First-principles data

Formula  Method  Remark  Refractive index n at λ = 1550 nm
a-Si₂₄S₇₆  r2SCAN with HSE06's shift  a learned potential made the glass  1.872
a-In₁₉Ge₂₁Te₆₀  r2SCAN with HSE06's shift  a learned potential made the glass  4.038
amorphous Ga30As5S65  r2SCAN with HSE06's shift  a learned potential made the glass  2.276
amorphous As38Ge31Se31  r2SCAN with HSE06's shift  a learned potential made the glass  3.808
amorphous Si10Se90  r2SCAN with HSE06's shift  a learned potential made the glass  2.454
a-Ge₃₂Sb₁₁Te₅₇  r2SCAN with HSE06's shift  a learned potential made the glass  4.962
a-Ge₁₀As₁₅Se₇₅  r2SCAN with HSE06's shift  a learned potential made the glass  2.615
a-Sb₄₀Te₂₇Se₃₃  r2SCAN with HSE06's shift  a learned potential made the glass  3.976